When HfTaNi4 (space group Imma, #74) is calculated with DFT (r2SCAN), the ħω_p is 3.93 eV, the vF,rms is 4.56 ×10⁵ m/s, the λ × ρ0 is 15.7 ×10⁻¹⁶ Ω m², the lowest plasma frequency ωp is 2.92 eV, the plasma frequency along the direction where it is highest is 4.47 eV and the ρλ product along the best axis is 12.0 ×10⁻¹⁶ Ω m².
When WMo2Mn5B2 (space group P4/mbm, #127) is calculated with DFT (r2SCAN), the ħω_p is 2.58 eV, the vF,rms is 2.19 ×10⁵ m/s, the λ × ρ0 is 17.5 ×10⁻¹⁶ Ω m², the lowest plasma frequency ωp is 1.97 eV, the plasma frequency along the direction where it is highest is 3.49 eV and the ρλ product along the best axis is 10.1 ×10⁻¹⁶ Ω m².
We ran DFT (r2SCAN) on Ca2Au7 (space group Cmcm, #63) and found that its ħω_p is 4.27 eV, its vF,rms is 7.15 ×10⁵ m/s, its λ × ρ0 is 20.3 ×10⁻¹⁶ Ω m², its lowest plasma frequency ωp is 4.17 eV, its plasma frequency along the direction where it is highest is 4.33 eV and its ρλ product along the best axis is 20.0 ×10⁻¹⁶ Ω m².
We ran DFT (r2SCAN) on NbAuZn (space group I4mm, #107) and found that its ħω_p is 5.29 eV, its vF,rms is 7.40 ×10⁵ m/s, its λ × ρ0 is 13.6 ×10⁻¹⁶ Ω m², its lowest plasma frequency ωp is 4.34 eV, its plasma frequency along the direction where it is highest is 5.70 eV and its ρλ product along the best axis is 11.6 ×10⁻¹⁶ Ω m².
When La3Ir2Sn7 (space group Cmmm, #65) is calculated with DFT (r2SCAN), the ħω_p is 3.36 eV, the vF,rms is 4.73 ×10⁵ m/s, the λ × ρ0 is 22.2 ×10⁻¹⁶ Ω m², the lowest plasma frequency ωp is 2.14 eV, the plasma frequency along the direction where it is highest is 3.86 eV and the ρλ product along the best axis is 17.2 ×10⁻¹⁶ Ω m².
We ran DFT (r2SCAN) on Nb3V (space group Cmcm) and found that its ħω_p is 4.72 eV, its vF,rms is 3.68 ×10⁵ m/s, its λ × ρ0 is 8.89 ×10⁻¹⁶ Ω m², its lowest plasma frequency ωp is 3.91 eV, its plasma frequency along the direction where it is highest is 5.78 eV and its ρλ product along the best axis is 5.73 ×10⁻¹⁶ Ω m².
When C15 PuPt2 is calculated with DFT (r2SCAN), the ħω_p is 3.33 eV, the vF,rms is 3.00 ×10⁵ m/s, the λ × ρ0 is 16.5 ×10⁻¹⁶ Ω m² and the transport spin polarization Pt is -21 %.
We ran DFT (r2SCAN) on La3Al3Ge2 (space group Cmcm, #63) and found that its ħω_p is 2.54 eV, its vF,rms is 3.30 ×10⁵ m/s, its λ × ρ0 is 26.9 ×10⁻¹⁶ Ω m², its lowest plasma frequency ωp is 2.43 eV, its plasma frequency along the direction where it is highest is 2.66 eV and its ρλ product along the best axis is 25.8 ×10⁻¹⁶ Ω m².
When La4BiAs2Se (space group P2/m, #10) is calculated with r2SCAN+rVV10, the ħω_p is 3.13 eV, the vF,rms is 6.34 ×10⁵ m/s, the λ × ρ0 is 31.9 ×10⁻¹⁶ Ω m², the lowest plasma frequency ωp is 3.07 eV, the plasma frequency along the direction where it is highest is 3.17 eV and the ρλ product along the best axis is 31.4 ×10⁻¹⁶ Ω m².
When NiAuZn6 (space group C2/m, #12) is calculated with DFT (r2SCAN), the ħω_p is 6.78 eV, the vF,rms is 10.0 ×10⁵ m/s, the λ × ρ0 is 11.0 ×10⁻¹⁶ Ω m², the lowest plasma frequency ωp is 5.92 eV, the plasma frequency along the direction where it is highest is 7.58 eV and the ρλ product along the best axis is 9.19 ×10⁻¹⁶ Ω m².
When Ga2Hf5N3 (space group R-3m, #166) is calculated with DFT (r2SCAN), the ħω_p is 3.36 eV, the vF,rms is 4.62 ×10⁵ m/s, the λ × ρ0 is 20.9 ×10⁻¹⁶ Ω m², the lowest plasma frequency ωp is 2.99 eV, the plasma frequency along the direction where it is highest is 3.53 eV and the ρλ product along the best axis is 18.9 ×10⁻¹⁶ Ω m².
When Y2Al2Ge3 (space group C2/m, #12) is calculated with DFT (r2SCAN), the ħω_p is 2.61 eV, the vF,rms is 3.12 ×10⁵ m/s, the λ × ρ0 is 26.1 ×10⁻¹⁶ Ω m², the lowest plasma frequency ωp is 1.94 eV, the plasma frequency along the direction where it is highest is 3.14 eV and the ρλ product along the best axis is 19.4 ×10⁻¹⁶ Ω m².
We ran DFT (r2SCAN) on Sc3TaN4 (space group Cmmm) and found that its ħω_p is 5.62 eV, its vF,rms is 7.76 ×10⁵ m/s, its λ × ρ0 is 12.6 ×10⁻¹⁶ Ω m², its lowest plasma frequency ωp is 5.22 eV, its plasma frequency along the direction where it is highest is 5.83 eV and its ρλ product along the best axis is 11.9 ×10⁻¹⁶ Ω m².
We ran DFT (r2SCAN) on Mg3SnN (space group Pm-3m, #221) and found that its ħω_p is 4.47 eV, its vF,rms is 4.59 ×10⁵ m/s and its λ × ρ0 is 12.9 ×10⁻¹⁶ Ω m².
We ran r2SCAN+rVV10 on BaPdNpTe3 (space group P2_1/m, #11) and found that its ħω_p is 1.40 eV, its vF,rms is 2.86 ×10⁵ m/s, its λ × ρ0 is 76.0 ×10⁻¹⁶ Ω m², its lowest plasma frequency ωp is 0.40 eV, its plasma frequency along the direction where it is highest is 2.31 eV and its ρλ product along the best axis is 28.6 ×10⁻¹⁶ Ω m².
When Fe2MoSi (space group P4/mmm, #123) is calculated with DFT (r2SCAN), the ħω_p is 3.64 eV, the vF,rms is 5.04 ×10⁵ m/s, the λ × ρ0 is 19.2 ×10⁻¹⁶ Ω m², the lowest plasma frequency ωp is 2.78 eV, the plasma frequency along the direction where it is highest is 4.00 eV and the ρλ product along the best axis is 16.0 ×10⁻¹⁶ Ω m².
We ran DFT (r2SCAN) on Sr3Mg11 (space group Immm) and found that its ħω_p is 3.77 eV, its vF,rms is 5.46 ×10⁵ m/s, its λ × ρ0 is 20.2 ×10⁻¹⁶ Ω m², its lowest plasma frequency ωp is 3.50 eV, its plasma frequency along the direction where it is highest is 4.25 eV and its ρλ product along the best axis is 16.4 ×10⁻¹⁶ Ω m².
We ran DFT (r2SCAN) on Mg6PdSn2 (space group P-62m, #189) and found that its ħω_p is 5.01 eV, its vF,rms is 7.80 ×10⁵ m/s, its λ × ρ0 is 16.6 ×10⁻¹⁶ Ω m², its lowest plasma frequency ωp is 3.70 eV, its plasma frequency along the direction where it is highest is 6.93 eV and its ρλ product along the best axis is 9.76 ×10⁻¹⁶ Ω m².
We ran DFT (r2SCAN) on NbCoAs (space group Pnma, #62) and found that its ħω_p is 2.28 eV, its vF,rms is 2.69 ×10⁵ m/s, its λ × ρ0 is 27.4 ×10⁻¹⁶ Ω m², its lowest plasma frequency ωp is 2.21 eV, its plasma frequency along the direction where it is highest is 2.36 eV and its ρλ product along the best axis is 23.2 ×10⁻¹⁶ Ω m².
When SnSbSe4 (space group C2/m, #12) is calculated with r2SCAN+rVV10, the ħω_p is 2.74 eV, the vF,rms is 4.83 ×10⁵ m/s, the λ × ρ0 is 32.8 ×10⁻¹⁶ Ω m², the lowest plasma frequency ωp is 1.87 eV, the plasma frequency along the direction where it is highest is 3.14 eV and the ρλ product along the best axis is 25.8 ×10⁻¹⁶ Ω m².
When CaRuGa5 (space group P4/mmm) is calculated with DFT (r2SCAN), the ħω_p is 4.69 eV, the vF,rms is 6.12 ×10⁵ m/s, the λ × ρ0 is 15.3 ×10⁻¹⁶ Ω m², the lowest plasma frequency ωp is 4.57 eV, the plasma frequency along the direction where it is highest is 4.75 eV and the ρλ product along the best axis is 14.4 ×10⁻¹⁶ Ω m².
We ran DFT (r2SCAN) on Y6As2PS3 (space group C2/m, #12) and found that its ħω_p is 4.50 eV, its vF,rms is 7.56 ×10⁵ m/s, its λ × ρ0 is 19.2 ×10⁻¹⁶ Ω m², its lowest plasma frequency ωp is 4.22 eV, its plasma frequency along the direction where it is highest is 4.87 eV and its ρλ product along the best axis is 16.8 ×10⁻¹⁶ Ω m².
We ran r2SCAN+rVV10 on In2BiTe (space group R-3m, #166) and found that its ħω_p is 5.86 eV, its vF,rms is 10.5 ×10⁵ m/s, its λ × ρ0 is 16.2 ×10⁻¹⁶ Ω m², its lowest plasma frequency ωp is 5.85 eV, its plasma frequency along the direction where it is highest is 5.86 eV and its ρλ product along the best axis is 15.5 ×10⁻¹⁶ Ω m².
We ran DFT (r2SCAN) on Pa2Pt4BeSi3 (space group P-4m2) and found that its ħω_p is 2.74 eV, its vF,rms is 3.20 ×10⁵ m/s, its λ × ρ0 is 21.6 ×10⁻¹⁶ Ω m², its lowest plasma frequency ωp is 1.73 eV, its plasma frequency along the direction where it is highest is 3.12 eV and its ρλ product along the best axis is 16.6 ×10⁻¹⁶ Ω m².